Simulation summary

crystal; symmetry; system; functional; remark; result
sodium calcium hafnium telluride Na2CaHfTe4; P2/m, no. 10; at 2 GPa; HSE06; without LO-TO splitting; highest zone-center phonon frequency 222 cm-1
Zr-Pt-Ni compound ZrPt2Ni; P4/mmm, no. 123; -; r2SCAN; -; "lattice constant a 3.952 Å; lattice constant c 3.899 Å; density 14.72 g/cm³; mean distance to the nearest neighbour 2.776 Å; mean distance from Zr to its 12 nearest neighbours 2.782 Å"
Al5P2As2Sb; R3m, no. 160; -; PET-OMat-S (machine-learned potential); -; lowest optical phonon at the zone centre (negative if imaginary) 43.74 cm⁻¹
Ti-Pd-Ag compound Ti2PdAg; Fm-3m, no. 225; -; HSE06; -; formation energy -0.2 eV/atom